## Cu24P7NSe16S16 in Cm
HSEsol results
calculated E_gap with SO coupling: 0.97 eV
D_calc: 5.06 g/cm^3
E_hull (compound itself excluded from the hull): 75 meV atom⁻¹

## Ca3Au3In in Pnma
r2SCAN+rVV10 results
shear modulus of elasticity: 22 GPa
Young modulus: 60 GPa